Simulation summary

crystal; symmetry; case; theory; remark; nearest F–V separation [Å]; nearest F–C separation [Å]; off-center displacement of F from the vacancy at the nearest ideal C site [Å]; off-centre distance of F from the nearest V vacancy site [Å]
VC; Fm-3m; F trapped at a vacancy of V, F next to 5 V and 10 C, host C displaced off the lattice sites; DFT-r2SCAN; run without spin, though r2SCAN would give the crystal moments; 2.21; 2.65; 0.08; 2.2